Computed values

crystal  space group  system  functional  remark  result
tetragonal ZnTa2O6  P4_2/mnm  (100) surface plane  r²SCAN  -  γ_surf 1.10 J/m²
kyawthuite (BiSbO4)  C2/c  (100) surface  r2SCAN+rVV10  may be polar  γ_surf 1.93 J/m²
tetragonal MgCdZn2Te4  I-4  temperature: 900, bands: hse06, carriers: holes, doping: 19  perturbation theory (r2SCAN)  -  electronic relative permittivity εel provided to AMSET 6.9
DyP  Fm-3m  -  r2SCAN+rVV10  4f moments left out  total magnetic moment per atom 0.00 μ_B/atom